| compound | space group | system | theory | remark | result |
|---|---|---|---|---|---|
| tetragonal Mo<sub>2</sub>FeB<sub>2</sub> | P4/mbm, #127 | - | PBEsol | - | DOS near E<sub>F</sub> (about ±0.2 eV) 0.527 states/eV per atom; spin polarization P close to the Fermi level -37.42 %; largest on-site spin moment 1.600 μB; μ<sub>orb</sub> of the most magnetic element 0.053 μB |
| rhombohedral BaLa<sub>2</sub>Ir | R-3m, #166 | -1% biaxial strain in the (0001) plane | TM | - | DOS near E<sub>F</sub> (about ±0.2 eV) 0.959 states/eV per atom; Fermi velocity averaged over the Fermi surface 2.888 10⁵ m/s; E<sub>strain</sub> 1.598 meV atom⁻¹; average in-plane stress (σ<sub>xx</sub> + σ<sub>yy</sub>)/2 (tensile > 0) -0.604 GPa |
| monoclinic Hf<sub>2</sub>NbTe<sub>6</sub> | C2/m, #12 | - | MGGAC | - | DOS near E<sub>F</sub> (about ±0.2 eV) 0.484 states/eV per atom |
| tetragonal AlPd<sub>6</sub>Te | P4/mmm, #123 | - | PBEsol | - | DOS near E<sub>F</sub> (about ±0.2 eV) 0.583 states/eV per atom; G<sub>VRH</sub> 52.99 GPa; VRH Young's modulus 144.4 GPa; C<sub>11</sub> 228.8 GPa; C<sub>12</sub> 148.4 GPa; C<sub>13</sub> 150.5 GPa |
| tetragonal Y<sub>5</sub>NiS<sub>4</sub> | I4/m, #87 | - | r2SCAN | - | DOS near E<sub>F</sub> (about ±0.2 eV) 0.626 states/eV per atom; G<sub>VRH</sub> 49.06 GPa; VRH Young's modulus 123.6 GPa; C<sub>11</sub> 163.7 GPa; C<sub>12</sub> 58.64 GPa; C<sub>13</sub> 35.92 GPa |
| orthorhombic Sr<sub>2</sub>InBi<sub>5</sub> | Cmmm, #65 | - | HSE06 | - | DOS near E<sub>F</sub> (about ±0.2 eV) 0.420 states/eV per atom |
| tetragonal Fe<sub>4</sub>CoSn<sub>4</sub> | I4/m, #87 | - | r2SCAN | - | DOS near E<sub>F</sub> (about ±0.2 eV) 0.640 states/eV per atom; spin polarization P close to the Fermi level -46.63 %; largest on-site spin moment 2.682 μB |
| rhombohedral ZrNb<sub>2</sub>WC<sub>4</sub> | R3m, #160 | - | OFR2 | - | DOS near E<sub>F</sub> (about ±0.2 eV) 0.326 states/eV per atom |
| rhombohedral Ni<sub>2</sub>AgIn<sub>4</sub> | R-3m, #166 | - | optB88-vdW | - | DOS near E<sub>F</sub> (about ±0.2 eV) 0.467 states/eV per atom |
| cubic Cs<sub>2</sub>RbRhO<sub>6</sub> | Fm-3m, #225 | +2% biaxial strain in the (001) plane | PBEsol | doubtful: the average over energy may be far from the value at the Fermi level itself, and can even change the other way | DOS near E<sub>F</sub> (about ±0.2 eV) 1.452 states/eV per atom |
| tetragonal Sr<sub>2</sub>IrPt<sub>3</sub>In<sub>4</sub> | P-4m2, #115 | at 3 GPa | HSE06 | - | DOS near E<sub>F</sub> (about ±0.2 eV) 0.377 states/eV per atom |
| cubic CsGa<sub>6</sub> | Pm-3m, #221 | - | r2SCAN | - | DOS near E<sub>F</sub> (about ±0.2 eV) 0.392 states/eV per atom |
| tetragonal Sr<sub>2</sub>Co<sub>2</sub>GeSi | P4mm, #99 | on the lattice of Sr2Rh2GeSi | HSE06 | - | DOS near E<sub>F</sub> (about ±0.2 eV) 0.402 states/eV per atom |
| orthorhombic Mn<sub>2</sub>Ni<sub>4</sub>PtPd | Pmmm, #47 | +0.75% biaxial strain in the (001) plane | PBEsol | - | DOS near E<sub>F</sub> (about ±0.2 eV) 1.013 states/eV per atom; spin polarization P close to the Fermi level 12.34 %; largest on-site spin moment 3.356 μB; E<sub>strain</sub> 0.985 meV atom⁻¹; average in-plane stress (σ<sub>xx</sub> + σ<sub>yy</sub>)/2 (tensile > 0) 1.885 GPa |
| cubic Ga | Pa-3, #205 | - | HSE12s | doubtful | DOS near E<sub>F</sub> (about ±0.2 eV) 0.353 states/eV per atom |
| tetragonal OsPt<sub>4</sub>Ni<sub>3</sub> | I4/mmm, #139 | - | WC | - | DOS near E<sub>F</sub> (about ±0.2 eV) 1.593 states/eV per atom; spin polarization P close to the Fermi level -30.14 %; largest on-site spin moment 0.539 μB |
| Ca3Zn3Cd | Imm2 | - | WC | - | DOS near E<sub>F</sub> (about ±0.2 eV) 0.725 states/eV per atom |
| monoclinic Hf<sub>2</sub>WCo<sub>3</sub>AlGe<sub>2</sub> | Pm, #6 | - | BEEF-vdW | - | DOS near E<sub>F</sub> (about ±0.2 eV) 0.604 states/eV per atom |
| monoclinic W<sub>3</sub>Cu<sub>2</sub>Al<sub>4</sub> | C2/m, #12 | on the lattice of Ti3Cu2Al4 | vdW-DF-cx | - | DOS near E<sub>F</sub> (about ±0.2 eV) 0.742 states/eV per atom |
| hexagonal Sc<sub>3</sub>Pd<sub>2</sub>Al<sub>4</sub> | P-6, #174 | on the lattice of Sc3Pd2In4 | r2SCAN | - | DOS near E<sub>F</sub> (about ±0.2 eV) 0.373 states/eV per atom; G<sub>VRH</sub> 42.35 GPa; VRH Young's modulus 100.6 GPa; C<sub>11</sub> 104.7 GPa; C<sub>12</sub> 20.79 GPa; C<sub>13</sub> 37.93 GPa |
| rhombohedral C<sub>2</sub>GeSi | R3m, #160 | -3% biaxial strain in the (0001) plane | GFN1-xTB (tight binding) | - | DOS near E<sub>F</sub> (about ±0.2 eV) 0.258 states/eV per atom |
| orthorhombic MoAu<sub>2</sub> | Cmcm, #63 | - | N12 | - | DOS near E<sub>F</sub> (about ±0.2 eV) 0.896 states/eV per atom |
| Nb<sub>2</sub>S<sub>3</sub>Te | - | freestanding sheet, -1.6% uniaxial strain along a shortest lattice vector | mBEEF | - | DOS near E<sub>F</sub> (about ±0.2 eV) 0.754 states/eV per atom; E<sub>strain</sub> 1.841 meV atom⁻¹; in-plane uniaxial stress (+ tensile, − compressive) -0.568 N/m |
| Ba2AgAu4Sb3 | P-4m2 | +1.5% uniaxial strain along [110] | HSE06 | - | DOS near E<sub>F</sub> (about ±0.2 eV) 0.227 states/eV per atom |